Simulation summary

Formula & Symmetry & System & Theory & Remark & Result \\
\hline
Sn$_{2}$In$_{2}$SrBaH$_{2}$ & Pc, No. 7 & (2,2) superlattice & SevenNet-l3i5 (machine-learned potential) & - & formation energy -0.44 eV per atom \\
RhV$_{2}$ & C2/m, No. 12 & - & HISS & - & average volume per atom 13.1 Å³/atom \\
SrCaPd2Ga & C2 & 1 + 1 superlattice & r²SCAN & - & calculated density 5.926 g/cm^3; mean nearest-neighbour distance 2.749 angstrom; cell length a 10.13 angstrom; unit-cell parameter b 5.798 angstrom; unit-cell parameter c 9.305 angstrom; β angle of the conventional unit cell 122.7 deg \\
ZnPd$_{4}$Sr$_{2}$Ge$_{3}$ & P$\bar{4}$m2, No. 115 & - & revTPSS & doubtful: it includes the strain energy of another functional's geometry & formation energy -0.67 eV per atom \\
Ca4Pt4AlCd & Pmmm & 1 + 1 superlattice & GGA-PBEsol & - & formation energy -0.85 eV per atom \\
CrV2C & Cmcm & - & SevenNet-0 (machine-learned potential) & doubtful: it relaxed to a cell whose proportions differ from the given one's by over 8% & bulk modulus B$_{0}$ 234 GPa \\
AuAgSr$_{2}$Ba$_{2}$O$_{4}$F$_{2}$ & Cm, No. 8 & (2,2) superlattice & HISS+SOC & doubtful & hole conductivity effective mass (directional harmonic mean) 3.592 m_0 \\
SnY$_{2}$Ge & Amm2, No. 38 & (1,1) superlattice & MACE-MPA-0 (machine-learned potential) & - & formation energy -0.81 eV per atom \\